Within r2SCAN+rVV10, layered hexagonal (held flat) AlN with Sc on 41.7% of the cation sites (clamped to the wurtzite phase's (0001) plane at -1% biaxial strain, one quasi-random Al28Sc20N48 cell) (remark: not checked against measurements) is found to have an energy above the wurtzite film of 235.5 meV per formula unit.
layered hexagonal phase of Al₀.₇₅Sc₀.₂₅N with an yttrium cation fraction of 8.33%, constrained to stay flat (0% biaxial strain relative to the wurtzite phase's (0001) plane, one Al₃₂Sc₁₂Y₄N₄₈ SQS cell) was studied in GGA-PBEsol (remark: not checked against measurements), where its energy above the wurtzite film equals 230.2 meV per formula unit.
Within DFT-LDA, layered hexagonal (held flat) AlN with Sc on 8.33% of the cation sites (clamped to the wurtzite phase's (0001) plane at 0% biaxial strain, one quasi-random Al44Sc4N48 cell) (remark: not checked against measurements) is found to have an energy above the wurtzite film of 343.2 meV per formula unit.
layered hexagonal (held flat) Al0.75Sc0.25N with La on 16.7% of the cation sites (clamped to the wurtzite phase's (0001) plane at +1% biaxial strain, one quasi-random Al28Sc12La8N48 cell) was studied in HSE06 on r2SCAN+rVV10 geometries (remark: not checked against measurements), where its energy above the wurtzite film equals 264.3 meV per formula unit.
Within HSE06 on r2SCAN+rVV10 geometries, layered hexagonal phase of GaN with a lanthanum cation fraction of 33.3%, constrained to stay flat (+3% biaxial strain relative to the wurtzite phase's (0001) plane, one Ga₃₂La₁₆N₄₈ SQS cell) (remark: not checked against measurements) is found to have an energy above the wurtzite film of 261.3 meV per formula unit.
Within DFT-LDA, layered hexagonal phase of AlN with a gadolinium cation fraction of 8.33%, constrained to stay flat (+3% biaxial strain relative to the wurtzite phase's (0001) plane, one Al₄₄Gd₄N₄₈ SQS cell) (remark: not checked against measurements) is found to have an energy above the wurtzite film of 190.4 meV per formula unit.
layered hexagonal (held flat) Al0.75Sc0.25N with Ga on 16.7% of the cation sites (clamped to the wurtzite phase's (0001) plane at -3% biaxial strain, one quasi-random Al28Sc12Ga8N48 cell) was studied in DFT-LDA (remark: not checked against measurements), where its energy above the wurtzite film equals 545.1 meV per formula unit.
Within r²SCAN, layered hexagonal phase of AlN with an indium cation fraction of 8.33%, constrained to stay flat (+1% biaxial strain relative to the wurtzite phase's (0001) plane, one Al₄₄In₄N₄₈ SQS cell) (remark: not checked against measurements) is found to have an energy above the wurtzite film of 402.6 meV per formula unit.